Relaxed structures from a DFT study of Ti(CH3)Cp2 adsorbed on Si/Ti-terminated Ti5Si3(0001)

They can include metastable forms and reference structures, such as a clean host or a free molecule. Learned potentials proposed many of the starting structures, and made any amorphous part.

A slab (C11H13Si36Ti55, net moment 3 μB), relaxed in rev-vdW-DF2 with the first 48 atoms held:
115
Lattice="12.894 0 0 -6.447 11.1665 0 0 0 25" pbc="T T F"
Si 6.447 0.807 6
Si 2.525 1.458 6
Si 10.369 1.458 6
Ti 0 1.858 6
Ti 4.838 2.793 6
Ti 8.056 2.793 6
Si 0 4.529 6
Si 3.922 5.18 6
Si 8.972 5.18 6
Ti 6.447 5.58 6
Ti -1.609 6.515 6
Ti 1.609 6.515 6
Si 6.447 8.251 6
Si -2.525 8.902 6
Si 2.525 8.902 6
Ti 0 9.303 6
Ti -4.838 10.237 6
Ti 4.838 10.237 6
Ti 4.298 0 7.276
Ti 8.596 0 7.276
Ti -2.149 3.722 7.276
Ti 2.149 3.722 7.276
Ti -4.298 7.444 7.276
Ti 4.298 7.444 7.276
Ti 1.609 0.929 8.552
Ti 11.285 0.929 8.552
Ti 6.447 1.864 8.552
Si 3.922 2.264 8.552
Si 8.972 2.264 8.552
Si 0 2.915 8.552
Ti 4.838 4.651 8.552
Ti 8.056 4.651 8.552
Ti 0 5.586 8.552
Si -2.525 5.987 8.552
Si 2.525 5.987 8.552
Si 6.447 6.637 8.552
Ti -1.609 8.373 8.552
Ti 1.609 8.373 8.552
Ti 6.447 9.308 8.552
Si -3.922 9.709 8.552
Si 3.922 9.709 8.552
Si 0 10.36 8.552
Ti 4.298 0 9.829
Ti 8.596 0 9.829
Ti -2.149 3.722 9.829
Ti 2.149 3.722 9.829
Ti -4.298 7.444 9.829
Ti 4.298 7.444 9.829
Si 2.535 1.464 11.045
Ti -0.006 1.813 11.037
Ti 1.569 6.531 11.025
Ti -0.007 9.26 11.026
Ti -4.881 10.256 11.036
Si 6.447 0.75 11.125
Si 10.344 1.478 11.078
Ti 4.861 2.806 11.102
Ti 8.022 2.8 11.094
Si 3.872 5.208 11.125
Si 8.992 5.191 11.088
Ti 6.435 5.547 11.095
Ti -1.596 6.523 11.086
Si 6.451 8.22 11.077
Ti 4.865 10.254 11.081
Si -0.001 4.486 11.156
Si -2.563 8.923 11.156
Si 2.55 8.916 11.186
Ti 8.648 0.042 12.531
Ti 4.24 0.075 12.511
Ti 2.184 3.634 12.511
Ti 10.703 3.726 12.542
Ti 8.576 7.407 12.543
Ti 4.362 7.468 12.532
Ti 1.569 0.906 13.418
Ti 11.264 0.93 13.461
Ti 6.443 1.876 13.48
Ti 4.846 4.641 13.481
Ti 8.066 4.656 13.465
Si 2.555 5.967 13.463
Ti 6.438 9.291 13.461
Si -3.969 9.713 13.549
Si -0.002 10.396 13.463
Si -0.02 2.872 13.551
Ti 0.031 5.633 13.589
Ti -1.555 8.378 13.589
Si 8.932 2.294 13.734
Si -2.494 6.005 13.711
Si 6.453 6.588 13.736
Ti 1.535 8.331 13.715
Si 3.945 9.722 13.655
Si 3.963 2.288 13.779
H 0.895 4.493 15.103
H -2.11 9.697 15.102
H 2.437 7.798 15.52
H 1.525 9.379 15.519
C 0.495 5.117 15.938
C -1.769 9.039 15.938
C 1.57 8.352 15.977
H -1.608 4.358 16.18
H -3.478 7.599 16.182
Ti -0.389 7.222 16.275
C -0.754 4.876 16.61
C -2.602 8.079 16.611
H 2.414 5.987 16.69
H -0.055 10.267 16.686
C 1.373 5.743 16.878
C -0.788 9.487 16.876
H 1.942 8.566 16.991
C -0.652 5.415 17.901
C -2.084 7.9 17.902
C 0.655 5.964 18.065
C -0.954 8.757 18.064
H -1.43 5.394 18.657
H -2.491 7.238 18.659
H 1.031 6.453 18.961
H -0.342 8.84 18.96

A slab (C11H13Si36Ti55, net moment 0.6 μB), relaxed in rev-vdW-DF2 with the first 48 atoms held:
115
Lattice="12.894 0 0 -6.447 11.1665 0 0 0 25" pbc="T T F"
Si 6.447 0.807 6
Si 2.525 1.458 6
Si 10.369 1.458 6
Ti 0 1.858 6
Ti 4.838 2.793 6
Ti 8.056 2.793 6
Si 0 4.529 6
Si 3.922 5.18 6
Si 8.972 5.18 6
Ti 6.447 5.58 6
Ti -1.609 6.515 6
Ti 1.609 6.515 6
Si 6.447 8.251 6
Si -2.525 8.902 6
Si 2.525 8.902 6
Ti 0 9.303 6
Ti -4.838 10.237 6
Ti 4.838 10.237 6
Ti 4.298 0 7.276
Ti 8.596 0 7.276
Ti -2.149 3.722 7.276
Ti 2.149 3.722 7.276
Ti -4.298 7.444 7.276
Ti 4.298 7.444 7.276
Ti 1.609 0.929 8.552
Ti 11.285 0.929 8.552
Ti 6.447 1.864 8.552
Si 3.922 2.264 8.552
Si 8.972 2.264 8.552
Si 0 2.915 8.552
Ti 4.838 4.651 8.552
Ti 8.056 4.651 8.552
Ti 0 5.586 8.552
Si -2.525 5.987 8.552
Si 2.525 5.987 8.552
Si 6.447 6.637 8.552
Ti -1.609 8.373 8.552
Ti 1.609 8.373 8.552
Ti 6.447 9.308 8.552
Si -3.922 9.709 8.552
Si 3.922 9.709 8.552
Si 0 10.36 8.552
Ti 4.298 0 9.829
Ti 8.596 0 9.829
Ti -2.149 3.722 9.829
Ti 2.149 3.722 9.829
Ti -4.298 7.444 9.829
Ti 4.298 7.444 9.829
Ti 4.879 2.82 11.022
Ti 8.031 2.818 11.028
Si 6.45 0.79 11.077
Si 2.579 1.491 11.127
Si 10.325 1.485 11.125
Ti 0.004 1.835 11.084
Si 0.001 4.516 11.068
Si 3.891 5.192 11.138
Ti 6.452 5.54 11.074
Ti -1.58 6.546 11.061
Ti 1.584 6.544 11.089
Si 6.445 8.211 11.143
Si -2.561 8.925 11.097
Si 2.553 8.929 11.096
Ti -0.003 9.278 11.097
Ti -4.864 10.265 11.059
Ti 4.863 10.262 11.06
Si 9.012 5.202 11.167
Ti -2.08 3.743 12.529
Ti 2.093 3.766 12.536
Ti -4.282 7.449 12.527
Ti 4.236 7.439 12.522
Ti -2.078 11.143 12.523
Ti 2.09 11.149 12.53
Ti 6.454 2.041 13.439
Ti 1.565 0.897 13.453
Ti 11.329 0.901 13.473
Si 3.871 2.238 13.484
Si 9.023 2.253 13.51
Ti -0.016 5.572 13.47
Si 6.41 6.66 13.53
Ti -1.607 8.382 13.475
Ti 1.62 8.395 13.481
Ti 4.863 4.617 13.632
Si -2.512 5.994 13.616
Ti 6.466 9.308 13.581
Si -3.902 9.73 13.593
Si 3.921 9.727 13.6
Si 0.007 2.87 13.733
Ti 7.989 4.636 13.652
Si 2.476 6.009 13.708
Si 0.003 10.336 13.751
C 6.45 3.646 15.173
H 6.255 10.185 15.335
H 6.589 2.537 15.405
H 4.244 3.666 15.796
C 5.218 4.17 15.838
C 7.558 4.492 15.814
Ti 7.561 7.143 15.867
H 8.539 4.021 15.988
C 6.591 9.287 15.966
H -2.885 5.923 16.258
H 4.7 8.126 16.29
H -2.692 7.692 16.409
H -4.246 9.978 16.529
C 5.691 8.401 16.645
C -3.339 6.835 16.675
C 5.544 5.099 16.814
C -5.121 9.376 16.768
C 6.957 5.279 16.889
H 4.812 5.574 17.467
H 7.463 5.472 17.838
H -3.328 6.749 17.774
C 6.333 7.941 17.815
C 7.613 8.545 17.89
H 5.919 7.252 18.546
H -4.546 8.385 18.674

A slab (C11H13Si36Ti55, net moment 1.1 μB), relaxed in rev-vdW-DF2 with the first 48 atoms held:
115
Lattice="12.894 0 0 -6.447 11.1665 0 0 0 25" pbc="T T F"
Si 6.447 0.807 6
Si 2.525 1.458 6
Si 10.369 1.458 6
Ti 0 1.858 6
Ti 4.838 2.793 6
Ti 8.056 2.793 6
Si 0 4.529 6
Si 3.922 5.18 6
Si 8.972 5.18 6
Ti 6.447 5.58 6
Ti -1.609 6.515 6
Ti 1.609 6.515 6
Si 6.447 8.251 6
Si -2.525 8.902 6
Si 2.525 8.902 6
Ti 0 9.303 6
Ti -4.838 10.237 6
Ti 4.838 10.237 6
Ti 4.298 0 7.276
Ti 8.596 0 7.276
Ti -2.149 3.722 7.276
Ti 2.149 3.722 7.276
Ti -4.298 7.444 7.276
Ti 4.298 7.444 7.276
Ti 1.609 0.929 8.552
Ti 11.285 0.929 8.552
Ti 6.447 1.864 8.552
Si 3.922 2.264 8.552
Si 8.972 2.264 8.552
Si 0 2.915 8.552
Ti 4.838 4.651 8.552
Ti 8.056 4.651 8.552
Ti 0 5.586 8.552
Si -2.525 5.987 8.552
Si 2.525 5.987 8.552
Si 6.447 6.637 8.552
Ti -1.609 8.373 8.552
Ti 1.609 8.373 8.552
Ti 6.447 9.308 8.552
Si -3.922 9.709 8.552
Si 3.922 9.709 8.552
Si 0 10.36 8.552
Ti 4.298 0 9.829
Ti 8.596 0 9.829
Ti -2.149 3.722 9.829
Ti 2.149 3.722 9.829
Ti -4.298 7.444 9.829
Ti 4.298 7.444 9.829
Ti 4.891 2.825 11.03
Ti 8.052 2.812 11.05
Ti 6.466 5.525 11.034
Si 6.46 0.791 11.079
Si 10.343 1.467 11.079
Ti 0.009 1.812 11.089
Si -0.018 4.499 11.094
Si 9.019 5.203 11.076
Ti 1.588 6.52 11.093
Ti -1.576 6.55 11.082
Si 6.442 8.185 11.137
Si -2.563 8.934 11.097
Si 2.53 8.914 11.074
Ti -0.011 9.283 11.088
Ti 4.845 10.23 11.072
Ti -4.882 10.253 11.06
Si 2.578 1.484 11.213
Si 3.906 5.202 11.2
Ti 4.378 0.002 12.53
Ti 10.735 3.72 12.521
Ti 2.08 3.777 12.451
Ti -4.258 7.437 12.525
Ti 4.217 7.488 12.536
Ti 2.13 11.151 12.542
Ti 11.293 0.878 13.415
Si 3.872 2.318 13.41
Ti 8.016 4.65 13.424
Si 6.42 6.752 13.424
Ti 1.592 8.362 13.449
Ti 6.453 9.435 13.427
Ti 6.415 1.952 13.453
Ti 0.007 5.538 13.549
Ti -1.607 8.376 13.469
Si 8.947 2.27 13.625
Si -0.029 2.857 13.614
Si -3.918 9.731 13.597
Si -2.508 5.985 13.667
Si 2.525 5.99 13.704
Si 3.935 9.729 13.717
Si 0.015 10.331 13.736
Ti 1.667 0.988 13.801
Ti 4.931 4.64 13.992
Ti 1.844 3.63 15.252
H 2.827 0.618 15.462
H 7.811 4.267 15.511
C 6.703 4.384 15.485
H -0.444 5.919 15.531
H 6.17 2.197 15.639
C 5.817 3.247 15.563
C 2.07 1.342 15.888
H 1.105 0.78 15.981
C 0.233 5.138 15.978
C 5.993 5.522 16.005
C 4.558 3.721 16.105
H 6.406 6.521 16.117
H -1.149 3.378 16.173
C 4.708 5.118 16.378
H 3.786 3.059 16.505
C -0.228 3.87 16.473
H 1.968 6.402 16.601
C 1.428 5.465 16.702
H 3.955 5.776 16.796
H 2.439 1.466 16.913
C 0.71 3.405 17.413
C 1.732 4.386 17.558
H 0.656 2.46 17.945
H 2.588 4.313 18.225

A slab (C11H13Si36Ti55, net moment 2 μB), relaxed in rev-vdW-DF2 with the first 48 atoms held:
115
Lattice="12.894 0 0 -6.447 11.1665 0 0 0 25" pbc="T T F"
Si 6.447 0.807 6
Si 2.525 1.458 6
Si 10.369 1.458 6
Ti 0 1.858 6
Ti 4.838 2.793 6
Ti 8.056 2.793 6
Si 0 4.529 6
Si 3.922 5.18 6
Si 8.972 5.18 6
Ti 6.447 5.58 6
Ti -1.609 6.515 6
Ti 1.609 6.515 6
Si 6.447 8.251 6
Si -2.525 8.902 6
Si 2.525 8.902 6
Ti 0 9.303 6
Ti -4.838 10.237 6
Ti 4.838 10.237 6
Ti 4.298 0 7.276
Ti 8.596 0 7.276
Ti -2.149 3.722 7.276
Ti 2.149 3.722 7.276
Ti -4.298 7.444 7.276
Ti 4.298 7.444 7.276
Ti 1.609 0.929 8.552
Ti 11.285 0.929 8.552
Ti 6.447 1.864 8.552
Si 3.922 2.264 8.552
Si 8.972 2.264 8.552
Si 0 2.915 8.552
Ti 4.838 4.651 8.552
Ti 8.056 4.651 8.552
Ti 0 5.586 8.552
Si -2.525 5.987 8.552
Si 2.525 5.987 8.552
Si 6.447 6.637 8.552
Ti -1.609 8.373 8.552
Ti 1.609 8.373 8.552
Ti 6.447 9.308 8.552
Si -3.922 9.709 8.552
Si 3.922 9.709 8.552
Si 0 10.36 8.552
Ti 4.298 0 9.829
Ti 8.596 0 9.829
Ti -2.149 3.722 9.829
Ti 2.149 3.722 9.829
Ti -4.298 7.444 9.829
Ti 4.298 7.444 9.829
Ti 1.604 6.535 11.027
Ti -1.543 6.557 11.038
Ti 0.013 9.27 11.027
Ti -4.879 10.252 11.017
Ti 4.863 10.268 11.033
Si 6.449 0.765 11.136
Si 2.521 1.466 11.105
Si 10.354 1.481 11.114
Ti -0.007 1.823 11.069
Ti 4.843 2.798 11.086
Ti 8.031 2.814 11.099
Si 0.012 4.492 11.133
Si 3.89 5.192 11.1
Ti 6.453 5.538 11.106
Si 6.424 8.226 11.061
Si 2.571 8.942 11.129
Si 9.027 5.201 11.194
Si -2.553 8.945 11.234
Ti 8.514 7.462 12.396
Ti 4.249 0.12 12.516
Ti 8.627 0.101 12.539
Ti 2.183 3.671 12.543
Ti 10.755 3.684 12.542
Ti 4.31 7.439 12.492
Si -2.583 6.011 13.39
Ti 1.458 8.321 13.428
Si -0.02 10.482 13.415
Ti 11.399 0.845 13.549
Ti 6.464 1.984 13.454
Ti 4.882 4.631 13.451
Ti -0.016 5.747 13.474
Si 2.543 5.97 13.538
Ti 6.452 9.365 13.469
Si -3.87 9.695 13.458
Si 3.837 9.671 13.537
Ti 1.54 0.862 13.635
Si 0.014 2.951 13.63
Si 6.399 6.676 13.662
Si 3.957 2.306 13.779
Si 8.96 2.347 13.755
Ti 8.108 4.825 13.808
Ti -1.536 8.34 13.888
Ti 8.381 7.731 15.061
C 6.511 10.9 15.207
H 11.98 0.207 15.538
C 0.066 7.456 15.469
H 1.007 6.92 15.64
C -1.235 6.857 15.687
C -0.079 8.881 15.718
C 6.622 9.428 15.682
C 1.254 0.365 15.85
H 1.383 1.455 15.938
H 7.714 4.652 15.926
H -1.405 5.799 15.896
H 5.679 8.925 15.933
H 0.752 9.572 15.865
C 8.293 5.613 15.994
C -2.173 7.916 16.013
C -1.43 9.148 16.055
H -1.835 10.127 16.288
H 9.23 5.356 16.517
H -3.071 7.754 16.639
C -5.148 9.34 16.623
H 7.656 6.186 16.706
C -4.531 10.62 16.671
H -3.673 10.874 17.295
H 7.743 8.678 17.498
